W6Fe6C (space group Fd-3m), (110) surface; r2SCAN; surface energy σ: 3.20 J/m²
Ba6Sc2Te3O18 (space group Immm), (110) surface; r2SCAN; surface energy σ: 0.98 J/m²
(10-12) AcO surface (space group P3m1, trigonal); r²SCAN+rVV10 (remark: perhaps lowered by a distortion); surface energy σ: 0.82 J/m²
(0 0 1) AsAuBGe30Ni25Pt5Rh surface (space group Pm, monoclinic), without spin polarization; r2SCAN; surface energy σ: 1.33 J/m²
Li18Cd11In2Sn9S39 (space group P1), (-111) surface; r2SCAN; surface energy σ: 0.26 J/m²
(10-11) CuPt surface (space group P-6m2, hexagonal); r2SCAN; surface energy σ: 1.83 J/m²
(0001) CsNb3O6 surface (space group P-62m, hexagonal); r²SCAN+rVV10; surface energy σ: 0.43 J/m²
(1 0 1) Al4Fe9Ti3 surface (space group P4/mmm, tetragonal); r2SCAN; surface energy σ: 2.01 J/m²
MgPd8Sb2 (space group Immm), (100) surface; r2SCAN; surface energy σ: 1.27 J/m²
MgAl6GeP8 (space group Pm), (001) surface; r2SCAN; surface energy σ: 0.83 J/m²
(0 0 1) AgHg7Mg8Te16 surface (space group P-4, tetragonal); r2SCAN; surface energy σ: 0.31 J/m²
(2 1 0) BCoCr surface (space group Pnma, orthorhombic); r2SCAN; surface energy σ: 2.89 J/m²
(1 1 0) Au2CuTaTe4 surface (space group Pma2, orthorhombic); r²SCAN+rVV10; surface energy σ: 0.48 J/m²
(0 1 -2) Hf3O12Tl4 surface (space group P-1, triclinic); r2SCAN; surface energy σ: 0.86 J/m²
La23RuO26(O2)11 (space group Pm), (010) surface; r2SCAN; surface energy σ: 0.95 J/m²
(2 1 1) Fe2Rh3RuSn2 surface (space group Pn-3m, cubic); r2SCAN; surface energy σ: 1.68 J/m²